Calculated properties

According to r2SCAN+rVV10, a (01-18) slab of rhombohedral Dy$_2$SSe [R3m] has a γ$_{surf}$ of 1.22 J m-2. At the PET-MAD, on structures that it relaxed and DFT didn't level, a (10-12) slab of trigonal GdLa$_2$O$_3$ [P-3m1] (remark: on (10−12), next to Gd and La) shows a H$_2$ dissociation final-state energy E$_{FS}$ (adjacent fragments, ML potential energies and geometries) of -1.33 eV.